Calculated properties

Calculations on CaRhP [I41md, tetragonal] with optB88-vdW yield a density of states within about 0.2 eV of the Fermi level of 0.467 states/eV per atom.

Calculations on PtIrCu2 [Fm-3m, cubic] (in the PtAgCu2 lattice) with DFT-LDA yield a density of states within about 0.2 eV of the Fermi level of 1.785 states/eV per atom, a mean Fermi velocity of 2.301 10⁵ m/s and a largest spin moment on one atom of 0.000 μB.

With DFT-LDA, we obtain for TiMo5 [Cmmm, orthorhombic] a density of states within about 0.2 eV of the Fermi level of 0.588 states/eV per atom.

Calculations on Zn2N [Pnnm] with HSEsol yield a density of states within about 0.2 eV of the Fermi level of 0.322 states/eV per atom.

With OFR2, we obtain for TiZn2Al [P4/mmm] a density of states within about 0.2 eV of the Fermi level of 0.375 states/eV per atom and a mean Fermi velocity of 5.236 10⁵ m/s.

With vdW-DF, we obtain for RuPtAl2 [P4/mmm, tetragonal] a density of states within about 0.2 eV of the Fermi level of 0.175 states/eV per atom and a mean Fermi velocity of 7.406 10⁵ m/s.

With HSE06 hybrid DFT, we obtain for BaLaCu4 [P6/mmm] (remark: doubtful) a density of states within about 0.2 eV of the Fermi level of 0.564 states/eV per atom.

Calculations on molybdenum(IV) selenide (MoSe2) [P42/mnm, tetragonal] with HSE06 hybrid DFT yield a density of states within about 0.2 eV of the Fermi level of 0.461 states/eV per atom.

With GGA-PBEsol, we obtain for In4GeS3 [I4/mmm, tetragonal] (+2% strain along [100], no Poisson relaxation) a density of states within about 0.2 eV of the Fermi level of 0.256 states/eV per atom, an energy relative to the unstrained cell of 2.761 meV/atom and a uniaxial stress, positive in tension of 2.039 GPa.

With GAM, we obtain for Ta4CO [C2/m, monoclinic] (in the Ta4CN lattice) a density of states within about 0.2 eV of the Fermi level of 0.461 states/eV per atom.

Calculations on NbRuRhPt [Pmmm, orthorhombic] with DFT-LDA yield a density of states within about 0.2 eV of the Fermi level of 0.533 states/eV per atom and a mean Fermi velocity of 5.339 10⁵ m/s.

With DFT-LDA, we obtain for GaSi5 [P-6m2, hexagonal] (in the GaAl5 lattice) a density of states within about 0.2 eV of the Fermi level of 0.441 states/eV per atom.